amorphous InGaZnO4, O atom (bonded to 1 In, 1 Ga and 2 Zn; 3.23 Å from the defect) at an O vacancy holding one H (charge -1; as H on metal; the missing O was bonded to 1 In, 1 Ga and 1 Zn; nearest metals In at 1.5 Å, Ga at 1.6 Å, Ga at 2.6 Å, Ga at 3.5 Å and Ga at 3.6 Å) | r²SCAN (remark: such values missed their lab check; a learned potential made the glass; the structure isn't a minimum in HSE06; metals trap two of the electrons, and in HSE06 such forms are almost never as stable as charge +1) | ¹⁷O quadrupolar coupling constant C_Q -2.38 MHz | EFG tensor asymmetry 0.88